Simulation summary

1. rock-salt gallium(II) telluride: GGA-PBEsol density of states within about 0.2 eV of the Fermi energy 0.395 states/eV per atom, mean carrier speed at the Fermi energy 11.55 10⁵ m/s
2. Zr3RuRh2 in P-3m1, (10-10) surface, 8.0 Å film: r²SCAN density of states within about 0.2 eV of the Fermi energy 0.673 states/eV per atom